Simulation summary

- orthorhombic BaSrPdAg in Amm2: PET-OMat-S (machine-learned potential) G_Hill 13.80 GPa, E_VRH 35.35 GPa, Poisson's ratio ν_H in the Hill approximation 0.281, longitudinal acoustic velocity (polycrystalline average) 2.825 km s⁻¹, polycrystalline transverse sound velocity 1.559 km s⁻¹, Θ_D (elastic) 162.7 K
- rhombohedral Ba2CuO2F in R-3m: PBEsol G_Hill 13.43 GPa, E_VRH 36.98 GPa, single-crystal elastic constant C11 81.61 GPa, single-crystal elastic constant C12 53.88 GPa, single-crystal elastic constant C13 38.51 GPa